First-principles data

When calcium zinc oxysulfide (CaZnOS) (space group P6₃mc) is calculated with r2SCANh, the volume per atom is 17.2 Å3/atom.
We ran r²SCAN on Na2ThF6 (space group P-3) and found that its ΔH_f is -3.83 eV atom⁻¹.
When LaLiO₂ (space group P4/mmm) is calculated with r2SCAN+rVV10, the ΔH_f is -2.95 eV atom⁻¹.
When HgLi₂Sb (space group P4/nmm) is calculated with r²SCAN, the net magnetization is 0.00 μB/atom.
When BaNi3FeO8 (space group C2/m) is calculated with r2SCAN+U, the ΔH_f is -1.38 eV atom⁻¹.
We ran HSE06 on sodium cobalt oxide (NaCoO₂) (space group Fd3̄m) and found that its calculated smallest direct band-gap energy E_g,dir is 4.23 eV.
When Li3PO4 (space group I-42m) is calculated with r2SCAN0, the calculated E_g is 9.29 eV. Measurements on Li3PO4 (γ, Pnma) find a band gap of 8.0 eV (single crystal).
When Fe₃O₆V (space group Pna2₁) is calculated with r2SCAN+U, the magnetic energy difference ΔE = E_other − E_FM (lowest-energy other order) is -192 meV per magnetic atom.
When As₂Pb₆S₁₁ (space group P3̄) is calculated with r2SCAN+rVV10, the calculated density is 5.23 g/cc, the ΔE vs. competing phases is 154 meV atom⁻¹ and the atomization energy per atom is 3.41 eV atom⁻¹.
When FeNi₂Pt (space group I4/mmm) is calculated with r2SCAN+rVV10, the max. atomic moment is 3.25 Bohr magnetons, the spontaneous magnetization is 1.22 T, the absolute DOS spin polarization at E_F is 66 % and the magnetic energy difference ΔE = E_other − E_FM (lowest-energy other order) is 103 meV per magnetic atom.
When AuLaSn (space group F4̄3m) is calculated with HSE06, the Heyd–Scuseria–Ernzerhof (HSE06) bulk modulus B is 75 GPa, the shear modulus calculated with the HSE06 hybrid functional is 34 GPa and the Young's modulus E from the HSE06 hybrid functional is 89 GPa.
We ran r²SCAN on Sr2AlSbO6 (space group Fm-3m) and found that its volume per atom is 11.7 Å3/atom.